First-principles data

With DFT-r2SCAN, we obtain for V2Ru5SiB2 (P4/mbm) a magnetisation of 0.091 T and a spin polarisation at Fermi level of 39 %.
With DFT-r2SCAN, we obtain for triclinic LiPuO6P (#2) a magnetisation of 0.20 T.